First-principles data

crystal; system; theory; per-axis RMS thermal displacement of Sr atoms at 0 K from HSE06 [Å]; per-axis RMS thermal displacement of Sr atoms at 298 K from HSE06 [Å]
cubic perovskite strontium metagermanate; element: Sr; harmonic phonons in HSE06 (as a correction to r²SCAN's); 0.0371; 0.068